DFT-r2SCAN run on TeO3 (Pnna) finished: energy relative to the R-3c structure = 44.52 meV/atom